Task: estimate the r2SCAN result for ZrHfNiSi3 [Amm2, #38] (on the lattice of ZrTiNiSi3).
Answer: average nearest-neighbour interatomic distance 2.529 Å and mean distance between the hafnium site and the 10 closest atoms 2.672 Å

Task: estimate the EAM (force field) result for CoNiCuAl2 [P3m1, #156] (+1.5% shear strain between [0001] and [1-100]).
Answer: E(ε) − E(0) 0.228 meV per atom and tangential stress 0.331 GPa

Q: What does BLYP give for MnCu2Ga [P4/mmm] (remark: not the ground state)?
A: The magnetic moment is 0.7 Bohr magnetons per atom.

Task: estimate the HSE06 result for ordered Sr0.8Ba0.2S [I4/mmm, #139].
Answer: calculated bandgap 3.3 eV

Task: estimate the HSE06 result for BeZn2STe2 [P6_3mc, #186] (+3% biaxial strain in the (11-20) plane, other dimensions held).
Answer: calculated smallest valence-to-conduction band gap at the same k-point 1.217 eV, E(ε) − E(0) 18.00 meV per atom and average in-plane stress (σxx + σyy)/2 (tensile > 0) 3.797 GPa

Task: estimate the r2SCAN+rVV10 result for LaF2Cl [R-3m].
Answer: calculated bandgap 5.3 eV

Q: What does r2SCAN give for CaPbSO6 [P312]?
A: The average electron effective mass is 0.45 m_e.

Task: estimate the AM05 result for Mg2Cd3HgSe6 [P3m1].
Answer: average volume per atom 28 Å^3/atom

Task: estimate the r2SCAN+rVV10 result for Ca3Fe2PbO9 [P-3m1].
Answer: magnetic moment 0.4 Bohr magnetons per atom

Task: estimate the revTPSS result for ordered Al3Mo0.5W0.5Co2 [I4/mmm, #139] (on the lattice of Ti6MoWCo4).
Answer: DOS within ~0.4 eV of EF 0.660 states/eV per atom, spin polarization near EF 9.91 % and maximum spin magnetic moment on a single atom 0.520 μ_B

Q: What does LDA give for CaCdO2 [Pnma, #62]?
A: The average volume per atom is 13 Å^3/atom.

Q: What does r2SCAN give for BaMg2O3 [Immm] (+1.6% biaxial strain in the (100) plane)?
A: The longest Ba bond length in the first coordination shell is 2.900 Å and the εzz (z normal to the (100) plane) is -1.497 %.